Simulation summary

According to r2SCAN+rVV10//rev-vdW-DF2, MoO₂Cl₂ on Si-precovered Mo(110) (16.9 Si/nm²) (lateral cell area: 1.12 nm²) (remark: the same calculation in rev-vdW-DF2 missed its lab check on clean surfaces; the surface itself rearranges; the layer rearranges into a higher form than its reference, and a lower one may exist; a ligand has nearly left the adsorbed molecule; it may split as it lands) has an adsorption energy difference from the bare surface (positive if weaker) of 3.58 eV.
At the RPBE//rev-vdW-DF2 level, RuO₄* on CO-precovered Ru(0001), 5.9 CO nm⁻² (lateral cell area: 1.02 nm²) (remark: the same calculation in rev-vdW-DF2 missed its lab check on clean surfaces; a pose with a barely broken bond is lower; an adsorbed state may be short-lived; it may split as it lands; a ligand has nearly left the adsorbed molecule; it binds differently on the clean surface) shows an adsorption energy difference from the bare surface (positive if weaker) of 1.68 eV.
According to rev-vdW-DF2, atomic Ni adsorbed on Al/Ni-terminated NiAl(110) precovered with 2.4 Ni(Cp) per nm² (lateral cell area: 1.64 nm²) (remark: this method missed its lab check on clean surfaces; the clean surface's cell may differ in width) has an adsorption energy difference from the bare surface (positive if weaker) of -0.44 eV.
According to RPBE//rev-vdW-DF2, an adsorbed H atom on Ir(111) in the presence of preadsorbed ethylcyclopentadienyl (1.9 nm⁻²) (lateral cell area: 1.61 nm²) (remark: the same calculation in rev-vdW-DF2 missed its lab check on clean surfaces; the clean surface's cell may differ in width) has an adsorption energy difference from the bare surface (positive if weaker) of -0.25 eV.
According to r2SCAN+rVV10//rev-vdW-DF2, adsorbed SiH₃ on the Ni/Si-terminated (111) surface of NiSi at a cyclopentadienyl precoverage of 1.3 nm⁻² (lateral cell area: 1.54 nm²) (remark: the same calculation in rev-vdW-DF2 missed its lab check on clean surfaces; the clean surface's cell may differ in width) has an adsorption energy difference from the bare surface (positive if weaker) of -0.01 eV.
According to r2SCAN+rVV10//rev-vdW-DF2, N₂H₄/Rh(111) with 1.9 acac nm⁻² preadsorbed (1.57 nm² cell, acac: acetylacetonate) (remark: the same calculation in rev-vdW-DF2 missed its lab check on clean surfaces; the slab's lower magnetic state isn't used; the clean surface's cell may differ in width) has an adsorption energy difference from the bare surface (positive if weaker) of -0.56 eV.
At the rev-vdW-DF2 level, Cu(hfac)2 adsorbed on Al-terminated θ-CuAl2(001) precovered with 2.7 C2H5 per nm² (1.83 nm² cell, hfac: hexafluoroacetylacetonate) (remark: this method missed its lab check on clean surfaces; the surface itself rearranges; it may split as it lands; it binds differently on the clean surface) shows an adsorption energy difference from the bare surface (positive if weaker) of 0.41 eV.
At the r2SCAN+rVV10//rev-vdW-DF2 level, atomic Co adsorbed on Co/Si-terminated CoSi(100) precovered with 6.8 SiCl per nm² (lateral cell area: 1.17 nm²) (remark: the same calculation in rev-vdW-DF2 missed its lab check on clean surfaces; the energy of spin polarization is rev-vdW-DF2's; the layer has a lower arrangement that the search missed; the slab's lower magnetic state isn't used) shows an adsorption energy difference from the bare surface (positive if weaker) of -1.84 eV.
According to optB88-vdW//rev-vdW-DF2, HCl adsorbed on Si-terminated CoSi2(111) precovered with 2.0 Co(Cp) per nm² (lateral cell area: 1.49 nm²) (remark: the same calculation in rev-vdW-DF2 missed its lab check on clean surfaces; the clean surface's cell may differ in width) has an adsorption energy difference from the bare surface (positive if weaker) of -0.40 eV.
According to r2SCAN+rVV10//rev-vdW-DF2, adsorbed Si₃H₈ on the silicon-terminated (111) surface of C54-phase TiSi₂ already bearing 10.3 chlorine adatoms per square nanometer (lateral cell area: 1.36 nm²) (remark: the same calculation in rev-vdW-DF2 missed its lab check on clean surfaces; the surface itself rearranges; the layer rearranges into a lower form than its reference; an adsorbed state may be short-lived; it may split as it lands; the layer has a lower arrangement that the search missed; may include a further rebuilding of the surface; it binds differently on the clean surface) has an adsorption energy difference from the bare surface (positive if weaker) of 0.48 eV.